Computed values

crystal  symmetry  system  theory  result
Mg6AgZn  I4/mmm  -  GGA-PBEsol  lowest q = 0 optical phonon frequency ν_opt (minus sign if imaginary) 59.09 1/cm; 300 K lattice-scattering resistivity in the basal plane 6.428 μΩ-cm; phonon-limited resistivity along the c axis at room temperature 6.753 μΩ-cm; e-ph coupling constant 0.358; conduction-electron mean free path at room temperature 15.11 nm
WC-type MoP  -  (11-20) plane strained biaxially by +1.5%  HSE03  lowest q = 0 optical phonon frequency ν_opt (minus sign if imaginary) 398.4 1/cm
Ta6C3N  R3  -  MACE-MPA-0 (machine-learned potential)  lowest q = 0 optical phonon frequency ν_opt (minus sign if imaginary) 108.5 1/cm
LuCu4In  F-43m  -  BEEF-vdW  lowest q = 0 optical phonon frequency ν_opt (minus sign if imaginary) 101.0 1/cm
CsAu2PSe4  I222  external pressure of 1.5 GPa  HISS  lowest q = 0 optical phonon frequency ν_opt (minus sign if imaginary) 11.87 1/cm
ScPdAg  Cmcm  under +3% shear between [010] and [100]  GGA-PBEsol  lowest q = 0 optical phonon frequency ν_opt (minus sign if imaginary) 59.82 1/cm
YGaCO  R-3m  uniaxial [1-100] strain of -4.5%  r²SCAN  lowest q = 0 optical phonon frequency ν_opt (minus sign if imaginary) 90.10 1/cm; direction-averaged optical dielectric constant 7.481; isotropically averaged refractive index n(λ → ∞) 2.735
PtCoGeSi  Pmn21  -  GGA-PBEsol  lowest q = 0 optical phonon frequency ν_opt (minus sign if imaginary) 79.52 1/cm; e-ph coupling constant 0.248; conduction-electron mean free path at room temperature 9.052 nm
Sr4Te3  R-3m  uniaxial [11-20] strain of -2%  r²SCAN  lowest q = 0 optical phonon frequency ν_opt (minus sign if imaginary) 37.63 1/cm
Cu2CdVS2Se2  Fmm2  -  GGA-PBEsol  lowest q = 0 optical phonon frequency ν_opt (minus sign if imaginary) 50.46 1/cm
SrVF6  R-3m  -  SevenNet-0 (machine-learned potential)  lowest q = 0 optical phonon frequency ν_opt (minus sign if imaginary) 21.37 1/cm
SrMgAu2In2  P-3m1  -  HSEsol  lowest q = 0 optical phonon frequency ν_opt (minus sign if imaginary) 44.12 1/cm